Computed values

We ran r2SCAN on Mn2Fe6H (space group Fm-3m) and found that its maximum magnetic moment on an individual atom is 3.84 Bohr magnetons, its μ_0M_s is 0.59 T, its absolute value of the spin polarization at E_F is 84 % and its E(lowest non-FM order) − E(FM) is -41 meV per magnetic atom.